DFT-HSE06 predicts that MnSb2F12 (P-1) has a clamped-ion dielectric permittivity ε(∞) of 2.14, a RI of 1.46, a Δn of 0.004, an optical reflectivity at photon energies below Eg of 0.035 and an αe of 13.1 Å³ per formula unit.